Calculated properties

crystal  case  functional  remark  oxygen K-edge absorption threshold shift ΔE relative to the same atom in the absence of the defect [eV]  E_centroid(with defect) − E_centroid(without defect) for the same atom's O K-edge absorption [eV]
amorphous InGaZnO_x (In/Ga/Zn molar ratio 4/2/3)  O atom (of a hydroxyl; neighbours In at 2.15 Å (which has 5 O), In at 2.34 Å (6 O), In at 2.52 Å (5 O); H at 0.978 Å; 0.98 Å from the defect) at interstitial H (charge +1; as a hydroxyl; nearest metals In at 2.6 Å, In at 2.7 Å, In at 2.8 Å, In at 2.9 Å and Ga at 3.1 Å)  LAK with a full core hole on r2SCAN geometries  such values missed their lab check; a learned potential made the glass  2.38  0.78
a-Ga-Zn-O (cation ratio Ga:Zn = 1:2)  O atom (of a hydroxyl; neighbours Zn at 2.03 Å (which has 4 O), Zn at 2.12 Å (4 O), Zn at 2.13 Å (4 O); H at 0.972 Å; 0.97 Å from the defect) at interstitial H (charge +1; as a hydroxyl; nearest metals Zn at 2.5 Å, Zn at 2.5 Å, Zn at 2.5 Å, Zn at 2.9 Å and Ga at 2.9 Å)  r2SCAN with half a core hole  such values missed their lab check; a learned potential made the glass  2.17  1.38
a-InGaZnO4 model prepared by cooling at 3 K/ps  O atom (neighbours Ga at 1.81 Å (which has 4 O), In at 2.13 Å (6 O), In at 2.20 Å (5 O), In at 2.63 Å (5 O); 2.5 Å from the defect) at an O vacancy (charge 0; the missing O was bonded to 2 In and 1 Ga; nearest metals Ga at 1.5 Å, In at 1.8 Å, In at 2.4 Å, Zn at 3.2 Å and Zn at 3.2 Å)  r2SCAN with half a core hole  such values missed their lab check; a learned potential made the glass  -0.27  -0.19
a-In-Ga-O (cation ratio In:Ga = 1:2)  O atom (neighbours Ga at 2.02 Å (which has 4 O), In at 2.10 Å (5 O), Ga at 2.20 Å (5 O), In at 2.23 Å (5 O); 2.4 Å from the defect) at an O vacancy (charge 0; the missing O was bonded to 3 In and 1 Ga; nearest metals Ga at 1.8 Å, In at 2.0 Å, In at 2.0 Å, In at 2.8 Å and In at 3.6 Å)  r2SCAN with half a core hole  such values missed their lab check; a learned potential made the glass  -0.52  -0.49
amorphous InGaZnO_x (In/Ga/Zn molar ratio 1/1/2)  O atom (of a hydroxyl; neighbours Zn at 2.05 Å (which has 5 O), Zn at 2.06 Å (4 O), In at 2.37 Å (5 O); H at 0.966 Å; 0.97 Å from the defect) at interstitial H (charge +1; as a hydroxyl; nearest metals Zn at 2.5 Å, Zn at 2.6 Å, In at 2.8 Å, Zn at 2.8 Å and Zn at 2.9 Å)  r2SCAN with half a core hole  such values missed their lab check; a learned potential made the glass  2.48  1.50